DFT results

We ran r2SCAN ΔSCF on a complex of a vacant oxygen site and arsenic on the germanium site in tetragonal GeO2 (charge -1, atom: O with 2 Ge at 1.85 to 1.86 Å and 1 As at 2.01 Å, 2.0 Å from the defect) (remark: such values missed their lab check) and found that its O 1s binding energy shift with respect to the pristine bulk is -0.94 eV, its initial-state contribution to the O 1s core-level shift relative to the perfect crystal is -0.69 eV and its screening contribution to the O 1s binding-energy shift with respect to the pristine crystal is -0.25 eV.

We ran HSE06 ΔSCF on r2SCAN geometries on Y on Hf's site next to interstitial Cu in monoclinic HfO2 in P21/c (charge -2, atom: O with 1 Cu at 2.00 Å, 2 Hf at 2.07 to 2.12 Å and 1 Y at 2.31 Å, 2.0 Å from the defect) (remark: such values missed their lab check) and found that its O 1s XPS chemical shift vs. the equivalent site in the defect-free crystal is -0.89 eV and its O 1s core-level shift with respect to the site-averaged pristine bulk value is -1.15 eV.

When an O atom (bonded to C; O-C 1.14 Å; one of 2 alike) of intact adsorbed Co2(CO)8 on bare (111)-oriented copper surface (adsorbate coverage of 1.14 per nm²) is calculated with PBEsol ΔSCF on r2SCAN+rVV10 geometries (remark: not checked against measurements; at best metastable, as a reacted form is lower; a charge-transfer final state, so the main line may lie higher), the ΔE_B(O 1s) + Φ(adsorbate-free surface), relative to the average over 6 O bonded to C in gaseous Co2(CO)8 is -1.79 eV.

When an O atom (neighbours In at 2.23 Å (which has 6 O), In at 2.23 Å (6 O), In at 2.23 Å (6 O)) in amorphous InGaZnO_x (In/Ga/Zn molar ratio 4/1/1) (pristine structure from quench run 7) is calculated with r2SCAN ΔSCF (remark: not checked against measurements; a learned potential made the glass), the XPS chemical shift ΔE_b of the O 1s level relative to its mean in the defect-free film is -0.82 eV.

When a surface O atom (bonded to H and 2 La, and to Zr of the adsorbate; 0.2 Å above the adsorbate-free surface's top heavy atom) beside the adsorbed product of the step O-Zr(NEtMe)3* + H2O → O-Zr(NEtMe)2(OH)* + HNEtMe (earlier: Zr(NEtMe)4 binds at O-H and loses NEtMe as HNEtMe) on hydroxylated hexagonal La2O3(0001) (10.0 OH/nm²) (adsorbate coverage of 0.83 per nm²) is calculated with r2SCAN ΔSCF on r2SCAN+rVV10 geometries (remark: its lab check passed, but had no case like this; one of several forms of this termination; the surface is metastable, as it has a lower form; the substrate's O line converged slowly; the product may have lower forms; a little less sure, as it converged slowly), the O 1s BE shift from the substrate signal is 2.85 eV and the O 1s XPS shift due to final-state effects, measured from the substrate's own peak is 1.23 eV.

We ran r2SCAN ΔSCF on a complex of titanium on the zirconium site and magnesium on the zirconium site in monoclinic O2Zr (charge -2, atom: O with 1 Ti at 1.80 Å, 1 Mg at 2.10 Å and 1 Zr at 2.17 Å, 1.8 Å from the defect) (remark: such values missed their lab check) and found that its O 1s XPS chemical shift vs. the equivalent site in the defect-free crystal is -0.38 eV, its O 1s core-level shift with respect to the site-averaged pristine bulk value is -0.61 eV, its initial-state term of ΔE_B(O 1s) (defective minus perfect crystal, same site) is -0.18 eV and its final-state relaxation contribution to the O 1s BE shift from the perfect-lattice value at the same site is -0.20 eV.

When an O atom (bonded to 3 Si at 1.75 to 1.80 Å; 4.4 Å from the defect's centre; 2.8 Å into the amorphous SiO2 from the interface) at an O vacancy (charge +2; 5.4 Å into the amorphous SiO2 from the interface) in a stack of SiO2 on (1-100)-oriented SiC (4H polytype) is calculated with HSE06 ΔSCF (remark: atoms' shifts narrowly missed their lab check; one small model of the interface), the ΔE_B(O 1s) referenced to the average line position inside the a-SiO2 layer without the defect is 2.94 eV.

We ran HSE06 ΔSCF on r2SCAN geometries on an O atom (neighbours Zn at 1.92 Å (which has 4 O), Zn at 1.93 Å (4 O), Zn at 1.96 Å (3 O), Zn at 1.97 Å (4 O); 2.51 Å from the defect) at an O vacancy holding two H (charge 0; as two H on metals; the missing O was bonded to 1 In and 3 Zn; nearest metals In at 2.0 Å, Zn at 2.1 Å, Zn at 2.1 Å, Zn at 2.3 Å and In at 3.3 Å) in amorphous InZnO_x (In/Zn = 1/3) (remark: not checked against measurements; a learned potential made the glass) and found that its XPS chemical shift ΔE_b of the O 1s level relative to its mean in the defect-free film is -0.49 eV.

We ran r2SCAN ΔSCF on r2SCAN+rVV10 geometries on an O atom (in Cl2MoO2; bonded to Mo, and to Sn of the surface) of reacted MoO2Cl2 (turned into Cl2FMoO2 (with F from the slab, on F and Sn)) on fluorinated (110) face of rutile-phase SnO2 carrying 4.7 terminal and 4.7 bridging fluorine atoms per square nanometer (adsorbate coverage of 0.78 per nm²) (remark: not checked against measurements; other products may be lower) and found that its ΔBE(O 1s) vs. O bonded to Mo in MoO2Cl2(g) is -1.25 eV, its O 1s CLS in the initial-state approximation, relative to O bonded to Mo in isolated MoO2Cl2 molecules is 0.07 eV and its O 1s core-level shift minus its initial-state part, relative to O bonded to Mo in gas-phase MoO2Cl2 is -1.32 eV.

We ran LAK ΔSCF on r2SCAN geometries on an O atom (neighbours Ga at 1.82 Å (which has 4 O), Zn at 1.89 Å (3 O), Ga at 1.91 Å (4 O); 2.81 Å from the defect) at an O vacancy (charge 0; the missing O was bonded to 2 Ga and 1 Zn; nearest metals Zn at 1.4 Å, Ga at 1.7 Å, Ga at 3.0 Å, Ga at 3.1 Å and Ga at 3.4 Å) in amorphous GaZnO_x (Ga/Zn = 1/1) (remark: not checked against measurements; a learned potential made the glass) and found that its XPS chemical shift ΔE_b of the O 1s level relative to its mean in the defect-free film is 0.49 eV.

We ran PBEsol ΔSCF on HSE06 geometries on an O atom (bonded to 1 H at 0.97 Å, 1 Si at 1.69 Å and 1 In at 2.25 Å; bonded to the added H; 0.8 Å into the amorphous SiO2 from the interface) at N on O's site with added H (charge +5; spin moment 1 μB; 0.9 Å into the amorphous InGaZnO4 from the interface) in a stack of a-SiO2 on a-InGaZnO4 (model 2) (remark: atoms' shifts narrowly missed their lab check; one small model of the interface; the mean of any spin-split line; includes a wider rearrangement of the stack; an unsure alignment; atoms move off their sites; includes this model's interface dipole) and found that its ΔE_B(O 1s) referenced to the average line position inside the a-InGaZnO4 layer without the defect is 3.77 eV.

When an added O atom (bonded to 1 Al at 1.86 Å and 3 Mo at 2.08 to 2.19 Å; 1.1 Å outside the electrode's outer plane) at interstitial O (1.1 Å outside the electrode's outer plane) in a stack of amorphous Al2O3 layer between (110)-oriented molybdenum electrodes with an additional 6.2 oxygen atoms per square nanometre is calculated with LAK ΔSCF on r2SCAN geometries (remark: atoms' shifts narrowly missed their lab check; one small model of the interface; the stack has a lower, rebuilt form; the shift's zero is unsure by a few tenths of an eV), the shift in the oxygen 1s core-electron binding energy from its mean between 3 and 5.5 Å from the metal in defect-free amorphous Al2O3 is -1.43 eV.